## Al2Th in Fd-3m, Zn_Al defect, on 1 of 16 sublattice sites
DFT-r2SCAN results
substitution energy: 0.30 eV

## Hf2CN in R-3m, neutral Hf vacancy, 52-atom cell, from the pure elements
MACE-MPA-0 (machine-learned potential) results
formation energy: 4.84 eV

## Ni2Cu5 in C2/m, (100) surface, 12.4 Å film
r2SCAN+rVV10 results
DOS within ~0.2 eV of EF: 0.604 states/eV per atom

## GaCuSeTe(010) surface in Cc, 4.1-Å-thick slab
DFT-PBEsol results
ionization potential: 5.34 eV

## WTaS2Se2 in P3m1, Cl_S defect (next to 3 W), on 1 of 8 sublattice sites
DFT (LDA) results
DOS within ~0.4 eV of EF: 0.366 states/eV per atom

## Ru2IrNi2Al5 in P4mm, (110) surface, 8.4 Å film
DFT-PBEsol results
DOS within ~0.2 eV of EF: 0.616 states/eV per atom

## ordered NiAl1.5In1.5 in P2/m
PET-OMat-S (machine-learned potential) results
bulk modulus K: 64 GPa

## WVSi4(110) surface in C2/m, 5.9-Å-thick slab
DFT (LDA) results
workfunction: 5.08 eV

## ordered GaTe0.5Se0.5 in P6_3mc, two-dimensional crystal, 4-layer
r2SCAN+D3(BJ) results
cleavage energy Ecl: 0.28 J m⁻²

## Zn3Be3S4Se2(010) surface in Cm, 16.8-Å-thick slab
DFT-PBE results
ionization potential: 6.06 eV

## WNbSi4(010) surface in Cmmm, 16.1-Å-thick slab
r2SCAN+rVV10 results
DOS within ~0.2 eV of EF: 0.313 states/eV per atom

## barium hexafluoroplumbate in R-3m, F_i^0 defect, 24-atom supercell at +1.6% (0001) epitaxial strain
HSE06@PBE results
calculated maximum gap around the Fermi energy: 4.308 eV
calculated energy of the lowest unoccupied state relative to the highest occupied state: 1.374 eV
M_tot per cell: 1 Bohr magnetons
maximum local spin moment: 0.292 Bohr magnetons

## Ga5AlP6(010) surface in Cm, 11.7-Å-thick slab
DFT-PBE results
EA: 4.23 eV

## graphite (carbon) in P6_3/mmc, V_C^0 defect (site 1 of 2), periodic cell with 36 atoms
DFT (LDA) results
remark: doubtful: the moment doesn't fit the electron count, so bands are partly filled on this k-mesh
M_tot per cell: 0.755 Bohr magnetons
maximum local spin moment: 0.174 Bohr magnetons

## TaHf3Se7Te in P3m1, V_Se^0 defect (site 2 of 7), periodic cell with 36 atoms
PBE+D3(BJ) results
DOS within ~0.4 eV of EF: 0.292 states/eV per atom

## ordered GaTe0.5S0.5, two-dimensional crystal
DFT (LDA) results
remark: doubtful
EA: 4.53 eV

## Sn3Ni3TiZrHf in Cm
DFT-PBE results
harmonic average of the effective mass of holes over crystal directions: 0.704 m_e
E_mix (ref. HfZr2Ni3Sn3 and HfTi2Ni3Sn3, both Imm2): 5.491 meV per atom

## D019 Co3Nb(0001) surface, 6.2-Å-thick slab
DFT-PBEsol results
workfunction: 5.01 eV

## SnSi7 in Cmm2, neutral Cu interstitial, 24-atom cell
HSEsol results
calculated maximum gap around the Fermi energy: 0.295 eV
calculated energy of the lowest unoccupied state relative to the highest occupied state: 0.000 eV

## beta-beryllium oxide(001) surface, 6.7-Å-thick slab
PBE+D3 results
ionization potential: 6.88 eV

## SnGeS4, sheet
PBE+D3(BJ) results
calculated band-gap energy: 1.01 eV

## GaInNAs in R3m, V_Ga^0 defect, 28-atom cell, chemical potentials of the pure elements
DFT-r2SCAN results
remark: doubtful: it includes the strain energy of another functional's geometry
formation energy: 3.00 eV

## ordered In0.6Al0.4P0.4As0.6(010) surface in Cm, 6.2-Å-thick slab
DFT-r2SCAN results
EA: 4.63 eV

## Ga4AlAs3PSb in Cm
DFT-PBEsol results
formation energy per atom: -0.30 eV/atom